1. AlCl3 adsorbed on bare Pt(111), coverage 0.94 per nm², intact: vdW-DF2 (remark: the same calculation in r2SCAN+rVV10 missed its lab check; counts from the monomer, though the vapour can be largely dimers) ΔE_ads (negative means binding) -1.18 eV